DFT results

- Rb2CeAcS4 [P2/m]: r²SCAN+rVV10 average partial charge on rubidium by Bader partitioning 0.80 e, average partial charge on cerium by Bader partitioning 1.90 e, average partial charge on actinium by Bader partitioning 2.06 e, average partial charge on sulfur by Bader partitioning -1.39 e
- Sr4AsI5 [C2/m]: r²SCAN+rVV10 average partial charge on strontium by Bader partitioning 1.49 e, average partial charge on arsenic by Bader partitioning -2.03 e, average partial charge on iodine by Bader partitioning -0.79 e